Formula & Symmetry & Case & Method & Calculated band gap Eg [eV] & expt. \\
\hline
CrB-type ScSi & Cmcm & +1% biaxial strain in the (100) plane & mBEEF & 0.00 & unstrained ScSi (Cmcm): band gap 0 eV (metallic, no gap) \\
Sr2CuO2I & R-3m & - & DFT (r2SCAN) & 2.80 & - \\
CaZrN2 & R-3m & - & DD-r2SCANH & 1.51 & - \\
ordered MoSSe0.5Te0.5 & P3m1 & -1% isotropic strain within the (0001) plane & HSE03 & 0.91 & - \\